LiSbSe2 in Pmmn by HSEsol (remark: doubtful: it includes the strain energy of another functional's geometry) -> relative energy vs. I41/amd ordering 9.444 meV/atom